| Compound | Space group | experiment | Theory | Result |
|---|---|---|---|---|
| magnesium niobate (MgNb2O6) | Pbcn | density 4.99 g/cm³ (magnocolumbite) | r2SCAN | crystallographic density D_x 4.98 g/cm^3; energy above the convex hull of competing phases -57 meV/atom; cohesive energy per atom 6.51 eV per atom |
| Sc-Ni-Pd-Pt compound ScNiPd4Pt8 | P-1 | - | r2SCAN | crystallographic density D_x 16.38 g/cm^3; energy above the convex hull of competing phases 67 meV/atom; cohesive energy per atom 5.34 eV per atom; electronic DOS g(E_F) 1.00 per eV per atom |